[DFT-r2SCAN] Si transport along the Σ9 (114) symmetric [11̄0]-tilt grain boundary in face-centered cubic Rh (remark: this method missed its lab check): segregation energy from the Rh lattice interior, most stable bulk site as reference (negative = stable segregation) = -0.41 eV
[DFT-PBEsol] Pt diffusion along the Rh(111)/Al-terminated α-Al₂O₃(0001) coincidence interface, matched at 3:1 surface cells, rotated by 30°, Al2O3 strained by -2.2% and -2.2% (remark: the same calculation in r2SCAN missed its lab check; an idealized interface; the cell's two interfaces act on each other across the thin layer): segregation energy from the Rh lattice interior, most stable bulk site as reference (negative = stable segregation) = 0.02 eV